Calculated properties

PBEsol gives YRh₂Si (No. 194) (r2SCAN-relaxed structure) a ballistic-limit conductance per cross-sectional area, current crossing the (0001) plane of 0.476 ×10¹⁵ S/m², a ballistic-limit conductance per cross-sectional area, current crossing the (101̄0) plane of 0.171 ×10¹⁵ S/m², a ballistic-limit conductance per cross-sectional area, current crossing the (112̄0) plane of 0.173 ×10¹⁵ S/m² and a ballistic-limit conductance per cross-sectional area, current crossing the (101̄1) plane of 0.223 ×10¹⁵ S/m².

HSE06 gives Zr5Sn3P (P63/mcm) (r2SCAN structure) a ballistic-limit conductance per cross-sectional area, current crossing the (0001) plane of 0.360 ×10¹⁵ S/m², a ballistic-limit conductance per cross-sectional area, current crossing the (101̄0) plane of 0.249 ×10¹⁵ S/m², a ballistic-limit conductance per cross-sectional area, current crossing the (112̄0) plane of 0.253 ×10¹⁵ S/m² and a ballistic-limit conductance per cross-sectional area, current crossing the (101̄1) plane of 0.336 ×10¹⁵ S/m².

PBEsol predicts that ZrRuAs (P-62m) (r2SCAN structure) has a ballistic-limit conductance per cross-sectional area, current crossing the (0001) plane of 0.734 ×10¹⁵ S/m², a ballistic-limit conductance per cross-sectional area, current crossing the (101̄0) plane of 0.272 ×10¹⁵ S/m², a ballistic-limit conductance per cross-sectional area, current crossing the (112̄0) plane of 0.271 ×10¹⁵ S/m² and a ballistic-limit conductance per cross-sectional area, current crossing the (101̄1) plane of 0.633 ×10¹⁵ S/m².

HSE06 predicts that HfRhGe (No. 62) (at the r2SCAN equilibrium geometry, lattice constants ordered b < a < c) has a ballistic-limit conductance per cross-sectional area, current crossing the (111) plane of 0.452 ×10¹⁵ S/m².

LAK gives YNiAl (No. 189) (r2SCAN-relaxed structure) a ballistic-limit conductance per cross-sectional area, current crossing the (0001) plane of 0.778 ×10¹⁵ S/m², a ballistic-limit conductance per cross-sectional area, current crossing the (101̄0) plane of 0.444 ×10¹⁵ S/m², a ballistic-limit conductance per cross-sectional area, current crossing the (112̄0) plane of 0.453 ×10¹⁵ S/m² and a ballistic-limit conductance per cross-sectional area, current crossing the (101̄1) plane of 0.740 ×10¹⁵ S/m².

TASK predicts that hexagonal NbB₂ (remark: not checked against measurements) has a ballistic-limit conductance per cross-sectional area, current crossing the (0001) plane of 1.26 ×10¹⁵ S/m², a ballistic-limit conductance per cross-sectional area, current crossing the (101̄0) plane of 1.21 ×10¹⁵ S/m², a ballistic-limit conductance per cross-sectional area, current crossing the (112̄0) plane of 1.22 ×10¹⁵ S/m², a ballistic-limit conductance per cross-sectional area, current crossing the (101̄1) plane of 1.22 ×10¹⁵ S/m² and a mean ballistic G/A, averaged over all planes of 1.23 ×10¹⁵ S/m².

LAK predicts that SrRh₂P₂ (No. 139) (r2SCAN-relaxed structure) has a ballistic-limit conductance per cross-sectional area, current crossing the (001) plane of 0.420 ×10¹⁵ S/m², a ballistic-limit conductance per cross-sectional area, current crossing the (100) plane of 0.553 ×10¹⁵ S/m², a ballistic-limit conductance per cross-sectional area, current crossing the (110) plane of 0.589 ×10¹⁵ S/m², a ballistic-limit conductance per cross-sectional area, current crossing the (101) plane of 0.551 ×10¹⁵ S/m² and a ballistic-limit conductance per cross-sectional area, current crossing the (111) plane of 0.586 ×10¹⁵ S/m².

PBEsol gives L10 TiGa (remark: not checked against measurements) a ballistic-limit conductance per cross-sectional area, current crossing the (001) plane of 0.644 ×10¹⁵ S/m², a ballistic-limit conductance per cross-sectional area, current crossing the (100) plane of 0.806 ×10¹⁵ S/m², a ballistic-limit conductance per cross-sectional area, current crossing the (110) plane of 0.867 ×10¹⁵ S/m², a ballistic-limit conductance per cross-sectional area, current crossing the (101) plane of 0.780 ×10¹⁵ S/m², a ballistic-limit conductance per cross-sectional area, current crossing the (111) plane of 0.844 ×10¹⁵ S/m² and a mean ballistic G/A, averaged over all planes of 0.795 ×10¹⁵ S/m².

PBEsol predicts that Rb₂Au₃ (No. 71) (relaxed using the r2SCAN functional, a the shortest axis and c the longest) has a ballistic-limit conductance per cross-sectional area, current crossing the (111) plane of 0.299 ×10¹⁵ S/m².

PBEsol predicts that B33 HfNi (No. 63) (r2SCAN-optimized geometry with lattice parameters a < c < b) has a ballistic-limit conductance per cross-sectional area, current crossing the (001) plane of 0.450 ×10¹⁵ S/m², a ballistic-limit conductance per cross-sectional area, current crossing the (100) plane of 0.569 ×10¹⁵ S/m², a ballistic-limit conductance per cross-sectional area, current crossing the (010) plane of 0.541 ×10¹⁵ S/m², a ballistic-limit conductance per cross-sectional area, current crossing the (110) plane of 0.571 ×10¹⁵ S/m², a ballistic-limit conductance per cross-sectional area, current crossing the (101) plane of 0.569 ×10¹⁵ S/m² and a ballistic-limit conductance per cross-sectional area, current crossing the (011) plane of 0.468 ×10¹⁵ S/m².

LAK gives CaIrSi₃ (No. 107) (r2SCAN-relaxed structure) a ballistic-limit conductance per cross-sectional area, current crossing the (001) plane of 0.516 ×10¹⁵ S/m², a ballistic-limit conductance per cross-sectional area, current crossing the (100) plane of 0.438 ×10¹⁵ S/m², a ballistic-limit conductance per cross-sectional area, current crossing the (110) plane of 0.453 ×10¹⁵ S/m², a ballistic-limit conductance per cross-sectional area, current crossing the (101) plane of 0.466 ×10¹⁵ S/m² and a ballistic-limit conductance per cross-sectional area, current crossing the (111) plane of 0.457 ×10¹⁵ S/m².

r2SCAN+SOC predicts that Tl₂PdSe₂ (No. 55) (r²SCAN geometry, c < a < b setting) (remark: without dispersion, so weakly bound layers or chains may lie too far apart; its Fermi surface is small, so slight doping could change this greatly; it has a gap, or nearly one, in some functional, so may be no metal) has a ballistic-limit conductance per cross-sectional area, current crossing the (001) plane of 0.0204 ×10¹⁵ S/m², a ballistic-limit conductance per cross-sectional area, current crossing the (100) plane of 0.0158 ×10¹⁵ S/m², a ballistic-limit conductance per cross-sectional area, current crossing the (010) plane of 0.0241 ×10¹⁵ S/m², a ballistic-limit conductance per cross-sectional area, current crossing the (110) plane of 0.0188 ×10¹⁵ S/m², a ballistic-limit conductance per cross-sectional area, current crossing the (101) plane of 0.0195 ×10¹⁵ S/m² and a ballistic-limit conductance per cross-sectional area, current crossing the (011) plane of 0.0211 ×10¹⁵ S/m².

PBEsol predicts that LuNiC₂ (No. 38) (relaxed using the r2SCAN functional, a the shortest axis and c the longest) (remark: the lattice has imaginary phonons at 295 K in one or more functionals) has a ballistic-limit conductance per cross-sectional area, current crossing the (111) plane of 0.434 ×10¹⁵ S/m².

r2SCAN+SOC predicts that YOsB₂ (No. 62) (at the r2SCAN equilibrium geometry, lattice constants ordered b < a < c) has a ballistic-limit conductance per cross-sectional area, current crossing the (111) plane of 0.152 ×10¹⁵ S/m².

r2SCAN+SOC predicts that BaPtSi (No. 198) (r2SCAN-relaxed structure) has a ballistic-limit conductance per cross-sectional area, current crossing the (001) plane of 0.157 ×10¹⁵ S/m², a ballistic-limit conductance per cross-sectional area, current crossing the (110) plane of 0.165 ×10¹⁵ S/m² and a ballistic-limit conductance per cross-sectional area, current crossing the (111) plane of 0.168 ×10¹⁵ S/m².

TASK gives rock-salt TiC (Fm-3m) (remark: not checked against measurements) a ballistic-limit conductance per cross-sectional area, current crossing the (001) plane of 0.301 ×10¹⁵ S/m², a ballistic-limit conductance per cross-sectional area, current crossing the (110) plane of 0.318 ×10¹⁵ S/m², a ballistic-limit conductance per cross-sectional area, current crossing the (111) plane of 0.332 ×10¹⁵ S/m² and a mean ballistic G/A, averaged over all planes of 0.321 ×10¹⁵ S/m².